Computed values

Q: What does PBE+D3(BJ) give for a 2D sheet of rhombohedral WSSe (space group R3m) (2 layers)?
A: The electron band mass is 0.64 m0.